Calculated properties

Cu$_{5}$Sn$_{2}$Te$_{7}$ (space group C2) by r²SCAN → bulk modulus 54 GPa
Cs$_{4}$Au$_{4}$Se$_{7}$ (space group Pmc2$_{1}$), spin polarization neglected by r²SCAN → volume 34.4 Å³/atom
ThTiO4 (space group I41/a) by HSE06 → theoretical band gap 5.45 eV
Y$_{2}$AgTl (space group Fm$\bar{3}$m), (110) facet by r²SCAN → work function 3.65 eV
In$_{31}$HfTe$_{16}$S$_{32}$ (space group P1) by r2SCAN+rVV10 → bulk modulus 19 GPa
21R hexagonal perovskite Ba$_{7}$Ca$_{2}$Mn$_{5}$O$_{20}$ by r2SCAN+U → largest atomic moment 2.56 μB, magnetisation 0.00 T, lead of parallel spins over the best other order -12 meV per magnetic atom
PdPb$_{2}$ (space group I4/mcm), spin polarization neglected by r²SCAN → density 12.20 g/cm³, cohesive energy 3.46 eV/atom, states at Fermi level 0.499 per eV per atom
Sr$_{3}$Ni$_{2}$Cu$_{4}$P$_{6}$ (space group Immm) by r2SCAN+rVV10 → shear modulus 52 GPa, Young's modulus 130 GPa
Ca$_{3}$Ga$_{3}$N$_{5}$ (space group P$\bar{1}$) by PBEsol → volume 13.6 Å³/atom
Ag2HgSnTe2Se2 (space group P1, #1) by r2SCAN+rVV10 → shear modulus 12 GPa, Young's modulus 32 GPa
CaPd$_{2}$Au$_{3}$ (space group P6/mmm), (11$\bar{2}$0) facet by RPBE → adsorption energy of CO by RPBE -0.79 eV
ScTi (space group P$\bar{6}$m2), (21$\bar{3}$0) facet by r2SCAN+rVV10 → surface energy 1.61 J/m2
CaTi$_{2}$N$_{3}$ (space group Immm) by the RPA on formation and cohesion (on r2SCAN's orbitals) (remark: from hcp Ti) → formation energy by the RPA -1.50 eV per atom
Cu$_{2}$HgSnTeSe$_{3}$ (space group Cm), V$_{Cu}^{×}$ by r²SCAN → change of the net moment by a vacancy 0.00 μB
Nb$_{4}$MoSb$_{4}$ (space group I4/m), (110) facet by r²SCAN → surface energy 0.71 J/m2
AgAlSnTe$_{4}$ (space group I$\bar{4}$) by r2SCAN+rVV10 → density 5.47 g/cm³, energy above competing phases 9 meV/atom, cohesive energy 3.19 eV/atom